crystal & symmetry & method & result & expt. \\
\hline
NiMoP$_{8}$ & P-31c & DFT (r2SCAN) & EFG V$_{zz}$ (Mo) 1.48 ×10²¹ V/m²; η$_{Q}$(Mo) 0.00; Mo NQCC (absolute value) 0.789 MHz; highest nuclear quadrupole resonance frequency of molybdenum 0.237 MHz; EFG V$_{zz}$ (Ni) -0.20 ×10²¹ V/m²; η$_{Q}$(Ni) 0.00 & - \\
hexagonal BN & - & r²SCAN+rVV10 & B/G ratio 1.47; longitudinal speed of sound 10.9 km/s; speed of sound (transverse waves) 6.50 km/s; average speed of sound 7.19 km/s; Debye temperature θ$_{D}$ 1032 K; κ$_{ph}$,min 3.1 W m-1 K-1 & longitudinal speed of sound 5.03 km/s (hexagonal), Debye temperature 598 K (hexagonal (hBN), calorimetric, two-dimensional Debye model (T^2 law), fit to low-temperature data, low-temperature specific heat); BN (zinc blende, F-43m): transverse speed of sound 11200 m/s (orientational average, inelastic X-ray scattering) \\